{"formula": "Na2Se4SiZn", "sg": "I-42m", "xc": "HSE06", "volume per atom [Å³ per atom]": 26}
{"formula": "AlCo3Ti2", "sg": "P4/mmm", "case": "-1.5% (001) biaxial strain", "xc": "r²SCAN", "net magnetic moment μ [μ_B/atom]": 0.4}
{"formula": "S5Te3Ti4", "sg": "Pm", "xc": "r2SCAN+rVV10", "calculated bandgap [eV]": 0.0}
{"formula": "CFeGaV", "sg": "P-3m1", "xc": "PBEsol+DMFT", "max. long-lived d moment (PM state) [μB]": 0.946, "maximum instantaneous local moment of a d shell [μB]": 1.895, "quasiparticle mass enhancement": 2.108}
{"formula": "Fe6GaGe", "sg": "P4/mmm", "case": "+3% biaxial strain in the (001) plane", "xc": "rSCAN", "D(E) averaged from about 0.2 eV below to about 0.2 eV above EF [states/eV per atom]": 0.450, "degree of spin polarisation around EF [%]": 0.46, "maximum local spin moment [μB]": 2.647, "energy difference ΔE with respect to the unstrained lattice [meV per atom]": 7.479, "⟨σ∥⟩ (tension positive) [GPa]": 2.947}
{"formula": "MoSe10Ta4", "sg": "Cm", "xc": "BEEF-vdW", "D(E) averaged from about 0.4 eV below to about 0.4 eV above EF [states/eV per atom]": 0.493}
{"formula": "Cu2Fe3Ir3", "sg": "Cmmm", "xc": "PBEsol", "volume per atom [Å³ per atom]": 12}
{"formula": "CuLa4O7", "sg": "C2/m", "case": "under uniaxial strain of -0.8% in the [100] direction", "xc": "r²SCAN", "a [angstrom]": 13.24, "lattice parameter b [angstrom]": 4.064, "c [angstrom]": 9.189, "ρ [g/cm³]": 6.695, "avg. NN distance rNN [angstrom]": 2.200, "minimum first-shell coordination distance d_min of O [angstrom]": 1.903}
{"formula": "Ag2Al", "sg": "Pmmn", "case": "-0.5% biaxial strain in the (001) plane", "xc": "PET-OMat-S (machine-learned potential)", "volume per atom [Å³ per atom]": 17}
{"formula": "Mg2O4Sn", "sg": "Cmc21", "xc": "revTPSS", "CBM effective mass [m₀]": 0.29}
{"formula": "As2GeMg", "sg": "I-42d", "xc": "TASK", "harmonic average of the effective mass of holes over crystal directions [m₀]": 0.263}
{"formula": "NiSb2V", "sg": "P63/mmc", "xc": "HSE06", "remark": "without LO-TO splitting", "ω_max(Γ) [cm^-1]": 289}
{"formula": "W2B", "sg": "I4/mcm", "case": "+3.6% shear strain between [001] and [100]", "xc": "PET-OMAD-S (machine-learned potential)", "energy difference ΔE with respect to the unstrained lattice [meV per atom]": 7.938, "tangential stress [GPa]": 5.860}
{"formula": "PdS2", "sg": "Pnnm", "case": "+2.4% (100) biaxial strain", "xc": "TM", "D(E) averaged from about 0.2 eV below to about 0.2 eV above EF [states/eV per atom]": 0.590, "energy difference ΔE with respect to the unstrained lattice [meV per atom]": 6.854, "⟨σ∥⟩ (tension positive) [GPa]": 2.558}
{"formula": "AlFe2Hf", "sg": "Fm-3m", "case": "+2% [110] uniaxial strain, lateral dimensions fixed", "xc": "PBEsol+DMFT", "max. long-lived d moment (PM state) [μB]": 0.492, "maximum instantaneous local moment of a d shell [μB]": 1.735, "quasiparticle mass enhancement": 1.595}
{"formula": "AlCrLa2O6", "sg": "P4/mmm", "xc": "HISS", "remark": "not the ground state", "net magnetic moment μ [μ_B/atom]": 0.3}